Computed values

Compound  Symmetry  Theory  Remark  Result
CdCu2SiS4  I-42m  DFT (PBEsol)  -  directionally averaged hole effective mass (harmonic mean) 0.491 m_e; VRH shear modulus G 30.98 GPa; Hill Young's modulus E_H 82.95 GPa; single-crystal elastic constant C11 115.0 GPa; single-crystal elastic constant C12 77.51 GPa
BiSrBaCl  Cm  DFT (r2SCAN)  -  directionally averaged hole effective mass (harmonic mean) 0.507 m_e; VRH shear modulus G 8.59 GPa; Hill Young's modulus E_H 22.75 GPa; ν_VRH 0.324; aggregate compressional wave velocity V_P 2.552 km s⁻¹; polycrystalline transverse sound velocity 1.302 km s⁻¹
Mg4TeSeCl4  C2/m  MS-B86bl  -  directionally averaged hole effective mass (harmonic mean) 0.399 m_e
Na4Ba4Se3SF4  I4mm  DFT (r2SCAN)  doubtful  directionally averaged hole effective mass (harmonic mean) 1.094 m_e
GaCd2LiSe3S  Cm  DFT (PBEsol)  -  directionally averaged hole effective mass (harmonic mean) 0.362 m_e; VRH shear modulus G 16.67 GPa; Hill Young's modulus E_H 44.66 GPa; max. Γ phonon freq. (computed cell) 352.8 cm^-1; alloy formation enthalpy from the I-42m parent compounds LiCd2GaS4 and LiCd2GaSe4 2.224 meV per atom; ν_VRH 0.339
SnZnNa2SSe3  Cm  DFT (r2SCAN)  doubtful  directionally averaged hole effective mass (harmonic mean) 0.925 m_e
Ga2GeS  I-42d  mBEEF  -  directionally averaged hole effective mass (harmonic mean) 0.236 m_e
ordered AlAs0.6Sb0.4  R3m  DFT-LDA  -  directionally averaged hole effective mass (harmonic mean) 0.208 m_e
Na4Sr2SeS3  Cm  DFT (r2SCAN)  doubtful  directionally averaged hole effective mass (harmonic mean) 1.089 m_e
TaNaN2  I-42d  DFT (PBEsol)  doubtful  directionally averaged hole effective mass (harmonic mean) 1.328 m_e
GaAl3S4Se2  Cm  DFT (r2SCAN)  -  directionally averaged hole effective mass (harmonic mean) 1.969 m_e; VRH shear modulus G 22.61 GPa; Hill Young's modulus E_H 55.16 GPa; alloy formation enthalpy from the I41md parent compounds Ga2S2Se and Al2S2Se 1.328 meV per atom; ν_VRH 0.220; aggregate compressional wave velocity V_P 4.619 km s⁻¹
Sc2SiGeO7  Imma  DFT (PBEsol)  -  directionally averaged hole effective mass (harmonic mean) 1.596 m_e
HgB2C8N8  P-3m1  HSE12+SOC  doubtful  directionally averaged hole effective mass (harmonic mean) 3.022 m_e
Cd3Mg2SeTe4  R3m  DFT (PBEsol)  -  directionally averaged hole effective mass (harmonic mean) 0.244 m_e; VRH shear modulus G 13.25 GPa; Hill Young's modulus E_H 35.89 GPa; single-crystal elastic constant C11 62.46 GPa; single-crystal elastic constant C12 31.94 GPa
Cu3Na3P2Se4S4  P1  DFT (r2SCAN)  doubtful  directionally averaged hole effective mass (harmonic mean) 1.052 m_e
B3 beryllium telluride  -  r2SCAN+rVV10  -  directionally averaged hole effective mass (harmonic mean) 0.282 m_e